* Hf2PdN (P63/mmc): GGA-PBEsol bulk modulus 192 GPa
* Sr3CaN2F2 (R-3m): PET-MAD-S 1.6 (machine-learned potential) bulk modulus 60 GPa
* Ca<sub>4</sub>Ni (Pm-3m): HSE bulk modulus 24 GPa
* Sn<sub>5</sub>Pb<sub>3</sub>O<sub>12</sub> (P1): MACE-MPA-0 (machine-learned potential) bulk modulus 65 GPa
* PdGeS<sub>2</sub>Se (C2/m): rVV10 bulk modulus 30 GPa
* La<sub>2</sub>CuAu (Amm2): PET-MAD-S 1.6 (machine-learned potential) bulk modulus 57 GPa
* MgYNO (P4/mmm): GGA-PBEsol bulk modulus 157 GPa
* YTiCu<sub>2</sub> (P4/mmm): GGA-PBEsol bulk modulus 103 GPa
* ScV2N2 (Immm): MACE-MPA-0 (machine-learned potential) bulk modulus 169 GPa
* VCuAl<sub>2</sub> (P4/mmm): PET-OMAD-S (machine-learned potential) bulk modulus 130 GPa
* NaCu<sub>2</sub>PSe<sub>3</sub>S (Cm): PET-OMAD-S (machine-learned potential) bulk modulus 48 GPa
* HfMoPt<sub>4</sub> (Pmmm): GGA-PBEsol bulk modulus 262 GPa